o-HfO₂ (Pca2₁), Ta–Zr complex (TaHf–ZrHf), charge 0, spin 1/2, about C1 symmetry, nucleus: Hf with 7 O at 2.04 to 2.24 Å, 3.5 Å from the atom with the most spin
functional: r2SCAN on HSE06 geometries
remark: the electron may be partly the host's own
integrated spin magnetization in the atom's Voronoi volume: 0.004 electrons

zinc-blende InP (F-43m), P on In's site next to a vacancy of In, charge 0, spin 1/2, about Cs symmetry, nucleus: P with 3 In at 2.55 to 2.56 Å, with the most spin
functional: DD-PBE0 on HSE06 geometries
remark: a lower, rearranged state exists
integrated spin magnetization in the atom's Voronoi volume: 0.692 electrons